formula & space group & theory & lowest zone-center optical phonon frequency (negative if imaginary) [cm⁻¹] \\
\hline
In4GaAs4Sb & I-4m2 & PBEsol & 33.36 \\
Ta$_2$Mo$_2$CN & P$\bar{3}$m1 & PBEsol & 68.19 \\